Calculated properties

oxygen on a monolayer of Al on Mo on Al(111) at +2% strain | HSE06 (free layers: 2, k points: 12, layers: 4) | E<sub>ads</sub>(O) at 1/4 ML: -4.17 eV | work function at 1/4 ML relative to the clean surface: -0.05 eV